Calculated properties

crystal  symmetry  system  method  remark  formation energy E_f [eV]
In2Ga2P3As  Pm  neutral antisite Ga on the As sublattice (next to 3 Ga and 1 In), 32 atoms per supercell, pure elements as reference  DFT-r2SCAN  doubtful  2.07
Zr4Mo4CN7  Pm  neutral N-site vacancy (site 1 of 7), 32 atoms per supercell, pure elements as reference  DFT-r2SCAN  -  2.93
Mg3YCu8  Cm  neutral Cu vacancy (site 4 of 4), 36-atom cell, from the pure elements  PET-OMAD-S (machine-learned potential)  -  1.29
glaserite-type Rb3NaRu2O8  -  neutral Ru-site vacancy, 42 atoms per supercell, pure elements as reference  DFT-r2SCAN  doubtful  10.24
Au2Cu3InSn6  Cm  neutral antisite Au on the Cu sublattice (next to 1 Cu, 1 In and 6 Sn), 36 atoms per supercell, pure elements as reference  DFT-r2SCAN  -  -0.32
Mo3VS4Te4  Imm2  neutral Te-site vacancy (next to 1 Mo and 2 V), 24 atoms per supercell, pure elements as reference  DFT (LDA)  doubtful: it includes the strain energy of another functional's geometry  2.49
Sn2BiSbSe5  Cm  neutral antisite Sn on the Sb sublattice, 36 atoms per supercell, pure elements as reference  BEEF-vdW  doubtful: it includes the strain energy of another functional's geometry  -0.43
In7P3As4  R3m  neutral P-site vacancy (site 1 of 3), 42 atoms per supercell, pure elements as reference  DFT-PBEsol  doubtful  2.28
CaPtPdGa2  P4/nmm  neutral Ga-on-Pd antisite, 30-atom cell, from the pure elements  DFT-r2SCAN  -  1.03
Al8NP7  P-4m2  neutral P self-interstitial, 64 atoms per supercell, pure elements as reference  DFT-PBEsol  doubtful  2.61
selenium (Se)  P2_12_12_1  neutral vacancy (site 2 of 4), 32 atoms per supercell, pure elements as reference  PBEsol+D3  doubtful: it includes the strain energy of another functional's geometry  0.48
In6GaPAs6  R3m  neutral interstitial O atom, 42 atoms per supercell, pure elements as reference  DFT-HSE06  doubtful: it includes the strain energy of another functional's geometry  -0.67